Simulation summary

Rh (Fm-3m), cleavage through a sheet of Cr on Rh sites in the (111) plane, 4.0 Cr per nm² or 1 per 4 primitive cells of the plane, neutral cell, cut between atomic planes 2.19 Å apart / PBEsol on rescaled r2SCAN geometries (remark: not checked against measurements) / relaxed work of separation (both faces together) 5.11 J/m²
alpha-quartz GeO2 (P3121), vacancy–F defect pair (Vac_O–F_O), most stable geometry for each charge state / DD-r2SCAN (remark: not checked against measurements) / lowest principal value of the elastic dipole (positive if it expands the crystal) (charge +1, Fermi level at the valence band top) -5.0 eV / middle principal value of the elastic dipole (positive if it expands the crystal) (charge +1, Fermi level at the valence band top) -4.3 eV / highest principal value of the elastic dipole (positive if it expands the crystal) (charge +1, Fermi level at the valence band top) 1.3 eV
monolayer α-In2Se3-type Al2S2Se whose planes run S, Al, S, Al, Se from the bottom, a polar AbBaC stacking with its lattice relaxed independently, compared with the polar form whose tetrahedral metal is at the bottom / DFT-r2SCAN (remark: not checked against measurements) / energy relative to the polar form 4.48 meV per 5-atom cell
O_i near the Al2O3/In0.5Ga0.5As(001) interface with As termination, 0.4 Å into the In0.5Ga0.5As from interface 1, the upper As-terminated (001) face of In0.5Ga0.5As against Al2O3, bonded to 3 Al at charge 0, bonded to 3 Al at charge -2 / HISS (remark: one site in one model; one charge is only metastable; the defect moves or rebonds away from this site; its depth differs with its charge; the same calculation in HSE06 missed its lab check) / transition level above valence band of In0.5Ga0.5As (0/-1) -0.89 eV
amorphous In-Zn oxide (In:Zn = 1:3), Zn atom (bonded to 3 O; to 4 O without the defect; 1.53 Å from the defect) at an O vacancy (charge 0; the missing O was bonded to 1 In and 3 Zn; nearest metals Zn at 1.5 Å, Zn at 1.5 Å, In at 2.1 Å, Zn at 2.5 Å and Zn at 3.0 Å) / DFT-r2SCAN (remark: not checked against measurements; a learned potential made the glass; it may ionize in a larger cell; with the core hole its sign may differ) / initial-state Zn 1s binding-energy shift (relative to its element's mean in the defect-free film) 0.61 eV / initial-state Zn 1s binding-energy shift (relative to the same atom without the defect) 0.88 eV
supported Ti_6 cluster on a single layer of MoTe2, most stable structure located, not reacted with the substrate / DFT-PBEsol (remark: the same calculation in r2SCAN+rVV10 missed its lab check) / binding energy per atom against isolated adatoms (positive if bound) 1.63 eV / energy per atom relative to the bulk metal 1.81 eV / binding energy per atom against free atoms (positive if bound) 4.01 eV / energy to split into adsorbed clusters of 3 and 3 atoms 1.94 eV
gaseous GaH2(SiMe3), name: dihydrido(trimethylsilyl)gallium / binary-encounter-Bethe (BEB) theory on G0W0 levels//ωB97X-D3(BJ) (remark: this method missed its lab check) / peak total electron-impact ionization cross section 17.6 Å²
thermal NiCl2–SiCl4–H2 ALD of NiSi onto a NiSi(010) slab terminated by both Ni and Si (axes b < a < c), doses: 10 Pa for 2 s then 100 Pa for 10 s then 100 Pa for 10 s, with 5 s purges / a mean-field microkinetic model on rev-vdW-DF2 (worse than guessing on published processes) (remark: this model missed its lab check; growth may be false or begin too cold, as the functionals may put it too far downhill; growth from the precursor alone may be false; saturation is unsure, as dense layers rebuild the surface; by-products leave only because the model's crowding weakens their binding; unlimited, CVD-like growth from an endless supply of gas, off the film's composition) / net Ni growth per cycle (400 °C) 18 atoms/nm² / net Si growth per cycle (400 °C) 0.028 atoms/nm²